Calculated properties

1. ZrTiN (Cmmm): LDA average DOS within approximately ±0.2 eV of the Fermi level 0.553 states/eV per atom
2. delafossite PdCoO2(11-20) slab (R-3m), 7.2 Å thick film: PBEsol+U average DOS within approximately ±0.2 eV of the Fermi level 0.215 states/eV per atom
3. L10 iron platinum(110) slab, 5.7 Å thick film: WC average DOS within approximately ±0.2 eV of the Fermi level 1.020 states/eV per atom, degree of spin polarisation around EF -44.91 %, max. atomic spin moment ms 3.117 Bohr magnetons
4. TaAsP, (100) film, about 12 Å thick (on the ordered crystal's own axes), with Sb for the outermost As: PBEsol (remark: doubtful: the average over energy may be far from the value at the Fermi level itself, and can even change the other way) average DOS within approximately ±0.2 eV of the Fermi level 0.331 states/eV per atom
5. 1T-titanium(IV) telluride (P-3m1), two-dimensional structure, layer count 1: LDA average DOS within approximately ±0.2 eV of the Fermi level 0.493 states/eV per atom
6. HfTiSi4(010) slab (Amm2), 7.2 Å thick film: LDA average DOS within approximately ±0.2 eV of the Fermi level 0.727 states/eV per atom
7. NiPd (R-3m): PBE average DOS within approximately ±0.2 eV of the Fermi level 1.622 states/eV per atom, mean Fermi speed 2.781 10⁵ m/s, degree of spin polarisation around EF -77.61 %, max. atomic spin moment ms 0.806 Bohr magnetons
8. palladium(111) slab (Fm-3m), 11.4 Å thick film: rSCAN average DOS within approximately ±0.2 eV of the Fermi level 2.179 states/eV per atom
9. zinc-blende iron mononitride(110) slab, 10.5 Å thick film: PBE (remark: doubtful) average DOS within approximately ±0.2 eV of the Fermi level 0.810 states/eV per atom
10. NbMo2 (P-3m1): r²SCAN+rVV10 average DOS within approximately ±0.2 eV of the Fermi level 0.504 states/eV per atom
11. WVO4 (Cmmm), (010) surface, 13.7 Å film: PBE average DOS within approximately ±0.2 eV of the Fermi level 0.469 states/eV per atom, degree of spin polarisation around EF 48.80 %, max. atomic spin moment ms 1.734 Bohr magnetons
12. 2H-TaS2 (P63/mmc): LDA average DOS within approximately ±0.2 eV of the Fermi level 0.771 states/eV per atom
13. Zr2AlN MAX phase(10-10) slab, 11.3 Å thick film: PBE average DOS within approximately ±0.2 eV of the Fermi level 0.663 states/eV per atom
14. MnP-type rhodium monogermanide: vdW-DF-cx average DOS within approximately ±0.2 eV of the Fermi level 0.483 states/eV per atom
15. L10 NiFe(110) slab, 8.7 Å thick film: PBEsol average DOS within approximately ±0.2 eV of the Fermi level 0.875 states/eV per atom, degree of spin polarisation around EF -58.57 %, max. atomic spin moment ms 2.902 Bohr magnetons
16. TiSeTe (P3m1): PBE+rVV10L average DOS within approximately ±0.2 eV of the Fermi level 0.423 states/eV per atom, mean Fermi speed 3.897 10⁵ m/s